bare Mo(110), one impact of a neutral 15 eV Ar atom, incident along the normal, aimed at a point 0.1 Å from the highest Mo atom, on a line that passes 0.10 Å from Mo at the top and 1.47 Å from Mo 2.1 Å below the top, slab at 0 K, at the moment of the greatest force on the projectile by RPBE on r²SCAN geometries (remark: not checked against measurements; one trajectory, not a mean) → E_pot relative to the resting slab plus the isolated projectile 11.94 eV
clean Pt(111) surface, surface Pt atom (bonded to 9 Pt, and to Mo of the adsorbate; level with the adsorbate-free surface's top heavy atom) beside the adsorbed product of the step MoO2Cl2 → MoOCl2* + O*, adsorption density 0.94 nm⁻² by r²SCAN on r²SCAN+rVV10 geometries (remark: the program warned about the relaxation's electronic state; the product may have lower forms) → ground-state Bader charge of Pt -0.12 e, net Bader charge of the core-ionized platinum atom, core-hole charge included -0.05 e